Simulation summary

We ran r²SCAN+rVV10 on the reaction H2Se(g) → SeH* + H* (dissociative adsorption) at two bonded surface atoms (bare Si and bare Si) on Si(110) with H termination away from the reaction site (1.25 nm² cell) and found that its bond distance of the new Se-Si bond in the product state is 2.31 Å and its bond distance of the new H-Si bond in the product state is 1.49 Å.